Simulation summary

According to GGA-PBE, CuSbF$_4$ (space group R$\bar{3}$m) has a calculated E$_{gap}$ of 0.93 eV.

According to PBE+D3(BJ), TiAsCl (space group P3m1) has a calculated E$_{gap}$ of 0.52 eV.

According to GGA-PBEsol, Li$_2$Pb$_5$ (space group P4/mbm) has a calculated E$_{gap}$ of 0.00 eV.

At the GGA-PBEsol level, NbTiGa$_6$ (space group C2/m) shows a calculated E$_{gap}$ of 0.00 eV.

When unstrained TiS2 (CdI2 type, P-3m1) is measured, the band gap is 0.3 eV (single crystal). According to GFN1-xTB (tight binding), cubic TiS$_2$ (space group Fd$\bar{3}$m) ((001) plane strained biaxially by +1.5%) has a calculated E$_{gap}$ of 0.28 eV.

At the r2SCAN meta-GGA level, a free-standing 2D crystal of In$_2$TeSe (in-plane uniaxial ε = -1%, ⊥ shortest lattice translation) shows a calculated E$_{gap}$ of 1.54 eV.

According to RPBE, Pb$_4$SnSe$_5$ (space group I4/mmm) ((001) plane strained biaxially by -1%) has a calculated E$_{gap}$ of 0.36 eV.

According to r2SCAN0, wolframite-type ScTaO$_4$ has a calculated E$_{gap}$ of 6.83 eV.

According to r2SCAN meta-GGA, CdCo$_2$O$_3$ (space group P3m1) (under an applied pressure of 16 GPa) has a calculated E$_{gap}$ of 0.00 eV.

In experiments on unstrained Ta2O5 (phase not stated), the band gap is 4.1 eV (approximate value). According to HSE06@PBE, Ta$_2$O$_5$ (space group Cmmm) (uniaxial [010] strain of +2%, laterally clamped) has a calculated E$_{gap}$ of 3.97 eV.

At the PBE0 level, Rb$_2$PdCl$_4$ (space group P4/mmm) ((001) plane strained biaxially by +2.4%) shows a calculated E$_{gap}$ of 3.91 eV.

According to GGA-PBE, Ag$_2$TaNbO$_6$ (space group R3) ((0001) plane strained biaxially by -1%) has a calculated E$_{gap}$ of 1.90 eV.